DFT results

Q: What does r2SCAN+U give for the (131) surface of Mg5VO6 (C2/m)?
A: The surface energy is 1.14 J/m2.

Q: What does r2SCAN+U give for orthorhombic V$_{5}$CoY$_{6}$O$_{24}$ (F222, no. 22)?
A: The net spin moment is 0.11 μB per atom.